Computed values

transition-state theory on ωB97M-V//r2SCAN+rVV10 predicts that trimethylaluminium adsorbed on a full inhibitor layer of bis(dimethylamino)dimethylsilane (bound by SiMe2(NMe2)2 + H* → SiC4H12N* + C2H7N; 1.8 per nm²), less one molecule per cell, on amorphous Al2O3 with 7.2 OH/nm² (10 Pa gas pressure, 1.11 nm² cell) (remark: not checked against measurements; one patch of a glass that a learned potential made; the slab has a lower form; with estimated vibrations) has a log10 of the equilibrium fractional coverage by the intact molecule, ignoring reactions (250 °C) of 0.0.